Simulation summary

compound  space group  case  functional  remark  result
amorphous In-Ga-Zn-O (In:Ga:Zn = 5:1:6)  -  O atom (bonded to 2 In and 1 Ga; 3.17 Å from the defect) at an O vacancy holding two H (charge +2; as one H on metal and a hydroxyl; the missing O was bonded to 3 In; nearest metals In at 2.0 Å, In at 2.3 Å, In at 2.6 Å, In at 2.9 Å and In at 3.3 Å)  HSE06 on r²SCAN geometries  such values missed their lab check; a learned potential made the glass  ¹⁷O NMR quadrupolar coupling parameter C_Q 4.88 MHz
bare Ru(0001)  -  C atom (in C10H9Ru; bonded to H, 2 C and Ru, and to Ru of the surface; one of 2 alike) of the adsorbed product of the step RuCp2 → C10H9Ru* + H* (RuCp2 dissociates at a C-H bond of a ring), coverage 0.99 per nm²  r²SCAN ΔSCF on r²SCAN+rVV10 geometries  its lab check passed, but had no case like this; the product may have lower forms  C 1s XPS peak position on a Fermi-referenced binding-energy scale calibrated with one measured line 284.46 eV
amorphous Al2O3 with 7.2 OH per nm²  -  C atom (bonded to 3 H and C) of intact adsorbed HNEtMe, coverage 0.90 per nm²  r²SCAN ΔSCF on r²SCAN+rVV10 geometries  not checked against measurements; one small patch, and a learned potential made the glass; the surface is metastable, as it has a lower form  core-level C 1s binding-energy shift (relative to C bonded to 3 H and C in gaseous HNEtMe) 0.03 eV; initial-state part of the C 1s shift (relative to C bonded to 3 H and C in gaseous HNEtMe) 0.81 eV; final-state (screening) part of the C 1s shift (relative to C bonded to 3 H and C in gaseous HNEtMe) -0.78 eV
Ta(NH)Cl4* isomerization to Ta(HCl)NCl3* on ε-TaN(10-11) (N termination)  -  -  harmonic transition-state theory on optB88-vdW//rev-vdW-DF2  the same calculation in rev-vdW-DF2 missed its lab check on barriers; the barrier may be too low, as DFT didn't follow the whole path; the barrier may be far too high, as the path may not begin at the reactant's lowest pose  log10 of the reverse rate coefficient in s⁻¹ at 300 °C 0.2
gaseous [TiCl4]2  -  -  PBE0-D3(BJ)  -  dipole moment of the molecule, μ 0.03 D; E_HOMO -9.57 eV; calculated HOMO–LUMO gap 5.83 eV; ZPE 31.6 kJ mol⁻¹; standard molar entropy S°_m(298 K) 573 J/(mol K); harmonic wavenumber of the strongest infrared band 514 cm^-1
gaseous Si(SiH3)F3⁻  -  doublet, anion of: trifluoro(silyl)silane  ωB97X-D3(BJ)  the ion is at best metastable  largest F-Si-Si angle (at the central atom) 150 degrees
isolated neutral Tc–Os atom pair  -  energetically lowest electronic state obtained  scalar-relativistic r²SCAN  -  energy separation of the two lowest-lying electronic configurations found at an internuclear distance of 0.8 Å 0.04 eV; energy separation of the two lowest-lying electronic configurations found at an internuclear distance of 0.9 Å 0.35 eV; energy separation of the two lowest-lying electronic configurations found at an internuclear distance of 1 Å 0.08 eV; energy separation of the two lowest-lying electronic configurations found at an internuclear distance of 1.1 Å 0.04 eV; energy separation of the two lowest-lying electronic configurations found at an internuclear distance of 1.2 Å 0.40 eV; energy separation of the two lowest-lying electronic configurations found at an internuclear distance of 1.3 Å 0.73 eV
glassy HfAl2O5  -  reaction Al-O + NH3 → Al-NH2 + H-O of one molecule with one Al-O bond, reaction at Al in 4-fold O coordination, cleaving a representative 1.79 Å bond to O that is linked to 1 Al and 2 Hf at 120° and 128° to the cleaved bond  r²SCAN on r²SCAN+rVV10 geometries  not checked against measurements; a learned potential made the glass; other bonds change too; the search is unsure in glasses with a metal  ΔE(free molecule + empty glass → pre-reaction complex) 0.38 eV
Σ3 [1-10] (77-2)/(1 1 10) asymmetrical tilt grain boundary in bcc tantalum  -  -  RPBE  the same calculation in r2SCAN missed its lab check  grain-boundary energy, γGB 0.999 J/m^2
TiSi2 (titanium disilicide)  No. 70  self-supporting film (orientation (001), thickness 0.64 nm), slab of 3 atomic planes plus an ordered array of 5.1 chlorine adatoms per nm² on the upper face, indexed with a shortest and c longest  RPBE on rescaled r²SCAN geometries  this method missed its lab check on elements' work functions  (Φ_top + Φ_bottom)/2 4.67 eV
β-Si3N4(0001) with 6.0 F and 6.0 NH per nm²  -  ligand transfer F* + BCl3 → Cl* + BFCl2, which hands Cl to a top Si atom (originally bonded to 3 N and 1 F), 1.50 nm² cell  r²SCAN+rVV10  -  Bader charge of the reacting Si at the TS 3.13 e; Bader charge of the reacting F at the TS -0.89 e; Bader charge of the reacting B at the TS 2.19 e; Bader charge of the reacting Cl at the TS -0.68 e
the gas-phase dissociative ionization e⁻ + ZnMe(O2CH) → ZnMe⁺ + O2CH + 2 e⁻  -  -  r²SCAN-D4//ωB97X-D3(BJ)  not checked against measurements  Eth (thermochemical, 0 K) 11.76 eV